DFT results

Task: estimate the PET-OMat-S (machine-learned potential) result for InZn2Au2 (space group P4/mbm).
Answer: incompressibility 81 GPa